Simulation summary

The (100) surface of TlSnPS4 [Pna21] (ending in S over S and Tl) was studied in r²SCAN+rVV10, where its change in distance of the outermost S atoms from the slab midplane on relaxation equals -0.35 Å.

Within hybrid DFT (HSE06), the F(Se) defect in AgAuTeSe3 [P2_1/m] (atomic position 2e: 0.4, 0.25, 0.35) is found to have a (+/0) charge transition level above the VBM of 0.20 eV and a (+/0) charge transition level below the CBM of 0.02 eV.

The random-alloy phase of Ni0.254Co0.746 [Fm-3m] was studied in DFT (r2SCAN), where its average first-neighbour Ni–Ni interatomic distance equals 2.47 Å, its average nearest-neighbor distance d(Ni–Co) equals 2.47 Å and its average first-neighbour Co–Co interatomic distance equals 2.47 Å.

Within r²SCAN+U, the (010) surface of Li2Mn(SO4)2 [P21/c] (ending in O (out of LiO2) over SO, LiO (out of LiO2) and O) is found to have an energy of occupied surface states above the valence band maximum of 0.78 eV and a mean in-plane tensile surface stress of -0.4 N/m.